DFT results

Task: estimate the r2SCAN+rVV10 result for the reaction La-O + HCl → La-Cl + H-O of one molecule with one La-O bond in La2Si2O7 (amorphous) (at one 2.41 Å bond chosen for a low-lying TS, where the attacked La has 7 O neighbors and the leaving O has 1 Si and 2 La, at 97° and 121° to the bond) (remark: this method missed its lab check on reaction energies; a learned potential made the glass; other bonds change too; the search is unsure in glasses with a metal; the molecule falls apart with no barrier; the attacked bond doesn't fully break).
Answer: free energy of reaction (each gas at 1 bar, 25 °C) -0.88 eV, free energy of reaction (each gas at 1 bar, 400 °C) -0.31 eV and free energy of reaction (each gas at 1 bar, 900 °C) 0.42 eV

Q: What does r2SCAN+rVV10 give for the reaction Si-O + HBr → Si-Br + H-O of one molecule with one Si-O bond in amorphous Si4O5N2 (at one 1.66 Å bond picked as typical, with the attacked Si bonded to 3 O and 1 N, and the leaving O to 2 Si at an angle of 93° to the bond) (remark: this method missed its lab check on reaction energies; a learned potential made the glass; the attacked bond doesn't fully break)?
A: The free energy of reaction (each gas at 1 bar, 25 °C) is 1.84 eV, the free energy of reaction (each gas at 1 bar, 400 °C) is 2.42 eV and the free energy of reaction (each gas at 1 bar, 900 °C) is 3.16 eV.